formula; system; method; remark; result
first transition state in the aqueous oxidation of the Ge-H bond of GeH(GeH3)F-H (a cluster model of germanium) by H2O2; "3 further explicit waters, etchant at 1 mol/L, multistep oxidation; at this point: Ge-O forms and 2 H transfers"; ωB97M-V/SMD//B3LYP-D4; -; "Ge-H Wiberg bond order (bond to the leaving group) 0.94; intrinsic atomic orbital charge on the central Ge 0.70 e; intrinsic atomic orbital charge on the leaving H -0.10 e; Ge-O Wiberg bond order (forming bond) 0.42"
second transition state in the aqueous oxidation of the Ge-H bond of GeH(SiH3)F-H (a cluster model of SiGe) by peracetic acid; "3 further explicit waters, etchant at 1 mol/L, multistep oxidation; at this point: Ge-O forms, H-O forms, Ge-H breaks and O-O breaks"; ωB97M-V/SMD//B3LYP-D4; probably too high, as this functional overestimates saddles with a long O-O bond; "Ge-H Wiberg bond order (bond to the leaving group) 0.64; intrinsic atomic orbital charge on the central Ge 0.74 e; intrinsic atomic orbital charge on the leaving H 0.00 e; Ge-O Wiberg bond order (forming bond) 0.11"
second transition state in the aqueous cleavage of the Ge-H bond of Ge(SiH3)(OH)2-H (a cluster model of SiGe) by water; "3 further explicit waters, in pure water, associative path; at this point: Ge-H breaks and H transfer"; ωB97M-V/SMD//B3LYP-D4; -; "Ge-H Wiberg bond order (bond to the leaving group) 0.37; intrinsic atomic orbital charge on the central Ge 1.19 e; intrinsic atomic orbital charge on the leaving H -0.27 e"
transition state in the aqueous oxidation of the Ge-H bond of GeH2(SiH3)-H (a cluster model of SiGe) by HO2⁻; "3 further explicit waters, etchant at 1 mol/L, one-step oxidation; at this point: Ge-O forms, H-O forms, Ge-H breaks and O-O breaks"; ωB97M-V/SMD//B3LYP-D4; probably too high, as this functional overestimates saddles with a long O-O bond; "Ge-H Wiberg bond order (bond to the leaving group) 0.61; intrinsic atomic orbital charge on the central Ge 0.23 e; intrinsic atomic orbital charge on the leaving H 0.08 e; Ge-O Wiberg bond order (forming bond) 0.19"